Calculated properties

[GGA-PBE] cubic sodium selenoantimonate (I-43m), +1.2% biaxial strain in the (001) plane: strain-induced change in total energy = 0.504 meV atom⁻¹, average in-plane normal stress (+ tensile, − compressive) = 0.395 GPa
[r²SCAN] cubic ZnCd₃S₄ (P-43m), +1% biaxial strain in the (001) plane: strain-induced change in total energy = 0.814 meV atom⁻¹, average in-plane normal stress (+ tensile, − compressive) = 0.545 GPa
[r²SCAN+D4] tetragonal bismuth oxychloride, -1% uniaxial strain along [001]: strain-induced change in total energy = 0.344 meV atom⁻¹, σ (uniaxial, tension positive) = -0.419 GPa
[GGA-PBEsol] rhombohedral Ti₃La₄O₁₂ (R-3), -0.75% biaxial strain in the (0001) plane: strain-induced change in total energy = 1.601 meV atom⁻¹, average in-plane normal stress (+ tensile, − compressive) = -2.608 GPa
[GFN1-xTB (tight binding)] Sn3SiGe4 (P-43m), -1.2% biaxial strain in the (001) plane: strain-induced change in total energy = 1.950 meV atom⁻¹, average in-plane normal stress (+ tensile, − compressive) = -0.984 GPa
[SevenNet-0 (machine-learned potential)] SnWO5 (Pm), +1.5% biaxial strain in the (001) plane: strain-induced change in total energy = 4.802 meV atom⁻¹, average in-plane normal stress (+ tensile, − compressive) = 4.014 GPa
[GFN1-xTB (tight binding)] monoclinic GeSi₅ (C2/m), +1.2% biaxial strain in the (100) plane: strain-induced change in total energy = 2.798 meV atom⁻¹, average in-plane normal stress (+ tensile, − compressive) = 1.633 GPa
[MACE-MPA-0+D3(BJ) (machine-learned potential)] rhombohedral InSc₂YN₄ (R3m), -3.6% biaxial strain in the (0001) plane, other dimensions held: strain-induced change in total energy = 52.18 meV atom⁻¹, average in-plane normal stress (+ tensile, − compressive) = -20.55 GPa
[GGA-PBEsol] tetragonal bismuth oxyselenide (Bi₂O₂Se) (I4/mmm), -4.5% uniaxial strain along [001]: strain-induced change in total energy = 13.67 meV atom⁻¹, σ (uniaxial, tension positive) = -5.233 GPa
[GGA-PBEsol] monoclinic Co₅Ru (C2/m), -3% biaxial strain in the (100) plane (remark: doubtful): strain-induced change in total energy = 35.83 meV atom⁻¹
[GGA-PBEsol] rhombohedral potassium niobate, -1% uniaxial strain along [11-20]: strain-induced change in total energy = 0.693 meV atom⁻¹, σ (uniaxial, tension positive) = -1.555 GPa
[GGA-PBEsol] wurtzite gallium nitride (P6₃mc), +1.5% biaxial strain in the (0001) plane, other dimensions held: strain-induced change in total energy = 7.094 meV atom⁻¹, average in-plane normal stress (+ tensile, − compressive) = 6.632 GPa
[rigid-ion Morse (force field)] monoclinic GeSi₃O₈ (C2/m), +2% biaxial strain in the (100) plane, other dimensions held: strain-induced change in total energy = 15.46 meV atom⁻¹, average in-plane normal stress (+ tensile, − compressive) = 13.76 GPa
[GGA-PBEsol] MoWTe₄, nanosheet, -1.5% biaxial strain in its plane: strain-induced change in total energy = 7.346 meV atom⁻¹, mean normal membrane stress (tension positive) = -2.095 N/m
[SevenNet-0 (machine-learned potential)] Ta5TiC6 (C2/m), -2.4% biaxial strain in the (001) plane: strain-induced change in total energy = 18.04 meV atom⁻¹, average in-plane normal stress (+ tensile, − compressive) = -11.19 GPa
[WC] tungsten disulfide (WS₂), nanosheet, +4.5% uniaxial strain along a shortest lattice vector, other dimensions held: strain-induced change in total energy = 24.27 meV atom⁻¹, in-plane uniaxial stress (+ tensile, − compressive) = 5.787 N/m